Calculated properties

Compound; System; Theory; Remark; Result
an adlayer of MoCp on Mo(321); 1.11 nm² cell; rev-vdW-DF2; not checked against measurements; "mean formation energy per adsorbate at 0.9 per nm², against Mo(s), CH4(g) and H2(g) 3.82 eV; mean formation energy per adsorbate at 1.8 per nm², against Mo(s), CH4(g) and H2(g) 3.62 eV; mean formation energy per adsorbate at 2.7 per nm², against Mo(s), CH4(g) and H2(g) 3.71 eV; mean formation energy per adsorbate at 3.6 per nm², against Mo(s), CH4(g) and H2(g) 4.01 eV; mean formation energy per adsorbate at 4.5 per nm², against Mo(s), CH4(g) and H2(g) 4.58 eV; mean formation energy per adsorbate at 6.3 per nm², against Mo(s), CH4(g) and H2(g) 5.67 eV"
IrAl(110) slab with Al/Ir termination and a N(CH3)2 adsorbate layer; 1.02 nm² cell; rev-vdW-DF2; "not checked against measurements; the surface itself rearranges; a forced packing, past saturation"; "adlayer energy of formation normalized per adsorbate, 6.8 adsorbates per nm², reference gases CH4, NH3 and H2 2.48 eV; adlayer energy of formation normalized per adsorbate, 7.8 adsorbates per nm², reference gases CH4, NH3 and H2 3.11 eV"
NH-covered Ru(10-15); 1.35 nm² cell; optB88-vdW//rev-vdW-DF2; -; "average formation energy per adsorbate with respect to NH3 and H2 gases, 0.7 adsorbates/nm² -0.66 eV; average formation energy per adsorbate with respect to NH3 and H2 gases, 3.0 adsorbates/nm² -0.64 eV; average formation energy per adsorbate with respect to NH3 and H2 gases, 5.9 adsorbates/nm² -0.51 eV; average formation energy per adsorbate with respect to NH3 and H2 gases, 8.9 adsorbates/nm² -0.34 eV; average formation energy per adsorbate with respect to NH3 and H2 gases, 11.8 adsorbates/nm² -0.12 eV; average formation energy per adsorbate with respect to NH3 and H2 gases, 14.8 adsorbates/nm² 0.09 eV"
an adlayer of atomic O on Hf/N-terminated HfN(100); 1.03 nm² cell; rev-vdW-DF2; "not checked against measurements; the program warned about an electronic state"; average formation energy per adsorbate at a coverage of 1.0 nm⁻², relative to gas-phase O2 -3.55 eV
atomic F adlayer on the Si-terminated ZrSi2(021) surface (c < a < b); 0.92 nm² cell; RPBE//rev-vdW-DF2; "not checked against measurements; the surface itself rearranges; may be far too high, as forms that rebuild the surface were set aside"; "average formation energy per adsorbate at a coverage of 15.3 nm⁻², relative to gas-phase F2 -3.68 eV; average formation energy per adsorbate at a coverage of 17.5 nm⁻², relative to gas-phase F2 -3.61 eV; average formation energy per adsorbate at a coverage of 18.6 nm⁻², relative to gas-phase F2 -3.57 eV"
an adlayer of TiCp on Si-terminated C54-TiSi2(111); 1.82 nm² cell; rev-vdW-DF2; not checked against measurements; "mean formation energy per adsorbate at 0.6 per nm², against Ti(s), CH4(g) and H2(g) 3.09 eV; mean formation energy per adsorbate at 1.1 per nm², against Ti(s), CH4(g) and H2(g) 3.08 eV; mean formation energy per adsorbate at 1.7 per nm², against Ti(s), CH4(g) and H2(g) 3.08 eV; mean formation energy per adsorbate at 2.2 per nm², against Ti(s), CH4(g) and H2(g) 3.08 eV; mean formation energy per adsorbate at 2.8 per nm², against Ti(s), CH4(g) and H2(g) 3.29 eV; mean formation energy per adsorbate at 3.3 per nm², against Ti(s), CH4(g) and H2(g) 3.50 eV"
adlayer of CoCp on Co/Si-terminated CoSi2(110); 1.21 nm² cell; optB88-vdW//rev-vdW-DF2; not checked against measurements; "mean formation energy per adsorbate at 0.8 per nm², against Co(s), CH4(g) and H2(g) 4.36 eV; mean formation energy per adsorbate at 1.6 per nm², against Co(s), CH4(g) and H2(g) 4.21 eV; mean formation energy per adsorbate at 2.5 per nm², against Co(s), CH4(g) and H2(g) 4.48 eV; mean formation energy per adsorbate at 3.3 per nm², against Co(s), CH4(g) and H2(g) 4.68 eV"
CH3O-covered Ir(211); 1.09 nm² cell; RPBE//rev-vdW-DF2; -; "adlayer energy of formation normalized per adsorbate, 0.9 adsorbates per nm², reference gases CH4, H2O and H2 0.98 eV; adlayer energy of formation normalized per adsorbate, 1.8 adsorbates per nm², reference gases CH4, H2O and H2 1.01 eV; adlayer energy of formation normalized per adsorbate, 3.7 adsorbates per nm², reference gases CH4, H2O and H2 1.19 eV; adlayer energy of formation normalized per adsorbate, 5.5 adsorbates per nm², reference gases CH4, H2O and H2 1.48 eV; adlayer energy of formation normalized per adsorbate, 7.3 adsorbates per nm², reference gases CH4, H2O and H2 1.69 eV; adlayer energy of formation normalized per adsorbate, 8.2 adsorbates per nm², reference gases CH4, H2O and H2 1.77 eV"